gaseous S(NH2)2, name: diamidosulfur by ωB97M-V//ωB97X-D3(BJ) -> S(3p) character of the hole left by vertical ionisation 90 %, H(1s) character of the hole left by vertical ionisation 8 %, RMS radius of the orbital vacated by vertical ionization 1.4 Å
monoclinic HfO2 in P21/c, Cu on Hf's site by hybrid DFT (HSE06) (remark: less sure for a partly filled d or f shell; a charge may not be stable; the carriers may be the host's own; the host's gap may be too narrow; this method missed its lab check) -> (2+/3+) triple donor level above the valence band 0.44 eV, (2+/3+) triple donor level below the conduction band 5.25 eV